Calculated properties

WN (Pm-3m), C trapped at a vacancy of W, C next to 5 W, including the vacancy's formation, C taken from CH4 with release of H2, removed W referred to the pure element by r2SCAN meta-GGA (remark: not checked against measurements) -> solution energy E_sol excluding zero-point energy 4.53 eV, zero-point-corrected energy of solution ΔE_sol 3.99 eV
amorphous Zr41Si11N48 with one Zr atom replaced by La, mean over sites by RPBE on r2SCAN geometries (remark: not checked against measurements; a learned potential made the glass; some hops differ from the host atom's; sites were chosen for an easy hop of the host's atom) -> vacancy binding energy, E_b, with a neighbouring Zr vacancy (positive if attractive) 0.25 eV, relative activation energy for vacancy hopping vs Zr (barrier difference less binding) -1.33 eV
InAs cluster model In(OH)2(H2O)-AsH2 at the intermediate stage of aqueous H3O⁺ acid hydrolysis of its In-As bond, 2 further explicit waters, etchant at 1 mol/L, hydrolysis; at this point: with the bond whole and no new group other than water on the metal by ωB97M-V/SMD//B3LYP-D4 -> In-As Wiberg bond order (bond to the leaving group) 0.62, IAO atomic charge at the In centre 1.49 e, IAO partial charge of the leaving arsenic atom 0.34 e
Ga-Zn-O in the amorphous phase (Ga:Zn at. ratio 1:2), O atom (bonded to 2 Ga and 1 Zn; 3.32 Å from the defect) at an O vacancy holding two H (charge +2; as one H on metal and a hydroxyl; the missing O was bonded to 4 Zn; nearest metals Zn at 1.8 Å, Zn at 1.9 Å, Zn at 2.1 Å, Zn at 2.4 Å and Zn at 3.4 Å) by HSE06 on r2SCAN geometries (remark: such values missed their lab check; a learned potential made the glass) -> ¹⁷O C_Q 4.82 MHz
sphalerite zinc telluride, Ir-for-Zn substitution by r2SCAN+rVV10 with HSE06 band edges -> zero-phonon line (ZPL) for hole capture at q = -1 1.35 eV, structural relaxation energy after a defect of charge -1 captures a hole 0.30 eV, average vibrational quantum for hole capture by a center of charge -1 14 meV, lower bound on the Huang–Rhys factor S for hole capture in charge state -1 22.3, classical nonradiative hole-trapping barrier (defect charge -1 before capture) 0.91 eV, luminescence band width at 300 K for capture of a hole by the defect with charge -1 0.30 eV
gaseous PMe2(NiPr2), name: (diisopropylamino)dimethylphosphine by binary-encounter-Bethe (BEB) theory on G0W0 levels//ωB97X-D3(BJ) (remark: not checked against measurements) -> electron energy at which the ionization cross section peaks 70 eV
the reactant complex of the gas-phase protolysis Zr(NH2)Cl3 + NH3 → Zr(NH2)2Cl2 + HCl, singlet by PW6B95-D3(BJ)//ωB97X-D3(BJ) (remark: not checked against measurements) -> H(298 K) − ΣH(free reactants, 298 K) -81.6 kJ mol⁻¹
titanium disilicide (Cmcm, orthorhombic), vacancy-mediated Co diffusion, on Ti's site, paired with a vacancy of Ti, axes a < c < b by r2SCAN meta-GGA (remark: not checked against measurements; an upper bound; a lower path may be missing; activation energies built on it missed their lab check) -> E_m along [100] 4.08 eV, upper estimate of the hopping barrier for two-dimensional migration within the (010) plane 4.45 eV, upper bound on the migration barrier for three-dimensional diffusion 6.01 eV, highest transition-state energy among the impurity hops, referenced to the ground-state impurity–vacancy complex 2.63 eV
zinc-blende SiGe, pair made of a Ga-for-Si substitution and a Ga-for-Si substitution, an ordered alloy, charge -1, spin 1/2, about C2v symmetry, nucleus: Ge with 2 Si at 2.37 Å and 2 Ga at 2.44 Å, with the most spin by r2SCAN on HSE06 geometries (remark: the cell is far too small for this state) -> spin density integrated over the atom's Voronoi cell 0.086 electrons
reaction Co(EtCp)2* → Co(EtCp)* + (EtCp)* on Si-terminated CoSi2(111) precovered with 8.1 H per nm², 1.49 nm² cell by r2SCAN+rVV10//rev-vdW-DF2 (remark: the same calculation in rev-vdW-DF2 missed its lab check on clean surfaces' barriers; the layer has a lower arrangement that the search missed; the saddle is mainly another motion than the bond's breaking) -> E_TS − E_IS, with the adsorbed reactant as initial state 1.30 eV
amorphous oxide with a metal composition of In:Ga:Zn = 1:1:2, Ga atom (bonded to 4 O; 3.35 Å from the defect) at an O vacancy (charge +2; the missing O was bonded to 2 In and 2 Zn; nearest metals Zn at 1.8 Å, In at 2.3 Å, In at 2.3 Å, Zn at 2.8 Å and Ga at 3.3 Å) by LAK on r2SCAN geometries (remark: such values missed their lab check; a learned potential made the glass; the sign means little, as η is near 1) -> NQCC C_Q for Ga-71 19.1 MHz
gaseous Ru(NH2)(hfac)(CO)2, name: amidodicarbonyl(hexafluoroacetylacetonato)ruthenium by G0W0@ωB97X-D3(BJ)//ωB97X-D3(BJ) (remark: not checked against measurements) -> electron binding energy of occupied level 13, numbered downward from the highest with degenerate levels taken together 16.0 eV, electron binding energy of occupied level 14, numbered downward from the highest with degenerate levels taken together 16.1 eV, electron binding energy of occupied level 15, numbered downward from the highest with degenerate levels taken together 16.7 eV, electron binding energy of occupied level 16, numbered downward from the highest with degenerate levels taken together 16.8 eV, electron binding energy of occupied level 17, numbered downward from the highest with degenerate levels taken together 16.8 eV, electron binding energy of occupied level 18, numbered downward from the highest with degenerate levels taken together 17.0 eV